DFT results

We ran a mean-field microkinetic model on r2SCAN+rVV10//rev-vdW-DF2 (worse than guessing on published processes) on thermal ALD of Mo on Mo(110) from MoCl4, then HCHO (doses: 10 Pa for 2 s then 100 Pa for 10 s, with 5 s purges) (remark: this model missed its lab check; saturation is unsure, as dense layers rebuild the surface; no growth of Mo, with solid C favoured; that may be false, as this functional puts deposition too far uphill) and found that its net Mo growth per cycle (100 °C) is 0.00 atoms/nm², its net Mo growth per cycle (200 °C) is 0.00 atoms/nm² and its net Mo growth per cycle (400 °C) is 0.00 atoms/nm².